r2SCAN meta-GGA gives an O atom (bonded to 1 Ga and 2 Zn; 3.67 Å from the defect) at interstitial H (charge -1; as H on metal; nearest metals In at 1.7 Å, Ga at 2.7 Å, Zn at 3.0 Å, Zn at 3.3 Å and Ga at 3.5 Å) in low-density a-InGaZnO4 (ρ = 5.24 g/cm³) (remark: not checked against measurements; a learned potential made the glass; usually not the lowest form at this charge; without the cell's charged background, about 0.2 eV higher per unit of positive charge; with the core hole its sign may differ) an O 1s binding energy shift without final-state effects, relative to the O average in the defect-free film of -0.78 eV and a defect-induced initial-state shift in the O 1s binding energy of the same atom of 0.16 eV.